DFT results

band alignment in DD-RSH-CAM (as a correction to r2SCAN) run on Zr2N2Se [P-3m1, No. 164], (11-20) slab, against: water finished: margin for making hydrogen at pH 7 by DD-RSH-CAM = 0.77 eV, margin for making oxygen at pH 7 by DD-RSH-CAM = -0.82 eV, limiting margin for splitting neutral water by DD-RSH-CAM = -0.82 eV